Calculated properties

Compound, Space group, System, Theory, Remark, Result
Y2SnN, R-3m, "(11-20) surface, 5.2 Å film", r2SCAN meta-GGA, -, nearest-neighbor distance averaged over all atoms 2.486 Å; film thickness t from the outermost nuclear positions 3.692 Å; minimum atomic pair distance r_min 2.231 Å
intermetallic ZrAuIn, -, "(10-10) thin film, approximately 12 Å thick, indexed in the ordered unit cell, with Cu on the outermost Au sites", DFT (PBEsol), -, nearest-neighbor distance averaged over all atoms 2.724 Å; vertical distance between the top and bottom atoms 10.59 Å; shortest interatomic distance between a substituted site and the remainder of the film 2.606 Å
Co6Cu, C2/m, -, MACE-MPA-0 (machine-learned potential), -, Voigt–Reuss–Hill shear modulus 93.84 GPa; VRH Young's modulus 241.9 GPa; isotropic Poisson ratio (VRH) 0.289; polycrystalline longitudinal sound velocity 5.945 km s⁻¹; polycrystalline shear wave velocity 3.239 km s⁻¹; elastic-constant Debye temperature TD 482.7 K
orthorhombic intermetallic Ca2Ag, Pnma, "(1 1 0) facet, film thickness 7.1 Å", DFT-LDA, -, D(E) averaged from about 0.2 eV below to about 0.2 eV above EF 0.838 states/eV per atom
BaZn2AsSb, P4/nmm, "(100) surface, 7.3 Å film", r2SCAN+SOC, -, D(E) averaged from about 0.2 eV below to about 0.2 eV above EF 0.380 states/eV per atom
Hf3GaC2, P63/mmc, "neutral Ga-on-C antisite, 36-atom cell", HSE06 hybrid DFT, -, D(E) averaged from about 0.4 eV below to about 0.4 eV above EF 0.235 states/eV per atom
tetragonal intermetallic NbPd2Al3, P4/mmm, "(1 0 1) facet, film thickness 8.5 Å", r2SCAN+SOC, -, D(E) averaged from about 0.2 eV below to about 0.2 eV above EF 0.482 states/eV per atom
triclinic niobium molybdenum selenide (Nb2MoSe6), P-1, -, SCAN+rVV10, -, D(E) averaged from about 0.4 eV below to about 0.4 eV above EF 0.331 states/eV per atom
BeCdSnPbAs4, C2, -, PBEsol0, -, calculated band-gap energy 0.80 eV
orthorhombic intermetallic Sc3TiNi2Pd2, F222, -, MS-PBEl, -, calculated band-gap energy 0.00 eV
orthorhombic CsPSSe2, Immm, "(1 1 0) facet, film thickness 11.4 Å", DFT (PBEsol), -, calculated band-gap energy 1.40 eV
rhombohedral NaAcPo2, R-3m, "(11-20) facet, film thickness 12.0 Å", DFT (PBEsol), -, ionization potential (IP) 4.10 eV
trigonal Ga6N4PAs, P3m1, "substitutional Sn on the Ga site (site 5 of 6), 1 out of 18", MACE-MPA-0 (machine-learned potential), -, energy of substitution 1.63 eV
orthorhombic intermetallic Rh5Sn, Cmmm, -, DFT-LDA, -, D(E) averaged from about 0.2 eV below to about 0.2 eV above EF 1.235 states/eV per atom
V5Ir, Cmmm, "(010) surface, 12.5 Å film", DFT (PBEsol), -, D(E) averaged from about 0.2 eV below to about 0.2 eV above EF 1.039 states/eV per atom
monoclinic platinum palladium arsenide (PtPd8As2), C2/m, "(1 1 0) facet, film thickness 11.5 Å", DFT (PBEsol), -, D(E) averaged from about 0.2 eV below to about 0.2 eV above EF 0.663 states/eV per atom
tetragonal Li2V2Os2SnPb, P-4m2, -, PET-MAD-S 1.6+D3(BJ) (machine-learned potential), -, alloy formation enthalpy from the F-43m parent compounds LiVOsSn and LiVOsPb -2.091 meV per atom
HfV6Ga6, Immm, "neutral Ga vacancy (7-fold site), 26-atom cell, from the pure elements", r2SCAN meta-GGA, -, energy of formation 2.58 eV
rhombohedral indium aluminum phosphide (In3AlP4), R-3m, "(11-20) facet, film thickness 7.6 Å", r2SCAN+D4, -, D(E) averaged from about 0.2 eV below to about 0.2 eV above EF 0.370 states/eV per atom
tetragonal Sc2IrRhPt2Zn2, P-4m2, -, PET-OMat-S (machine-learned potential), -, cell volume per atom 15.6 Å3/atom
hexagonal InGaO3, P63/mmc, "Cr substituting for In, 1 in 6", r2SCAN meta-GGA, -, energy of substitution -1.14 eV
monoclinic Cd4ZnS3Se2, Cm, -, Stillinger-Weber (force field), -, min. optical phonon freq. at Γ (imag. as negative) 82.12 cm-1
rhombohedral Y8Sb3PTe4, R-3m, "neutral Sb-site vacancy, 32-atom supercell, referenced to the pure elements", SevenNet-l3i5 (machine-learned potential), -, energy of formation 3.03 eV
trigonal cesium thallium zinc antimonide (CsTlZn2Sb2), P-3m1, "neutral Zn-on-Sb antisite, 24 atoms/cell", SCAN+rVV10, "doubtful: the moment doesn't fit the electron count, so bands are partly filled on this k-mesh", total magnetic moment per cell 0.889 Bohr magnetons; largest atomic spin magnetic moment 0.069 Bohr magnetons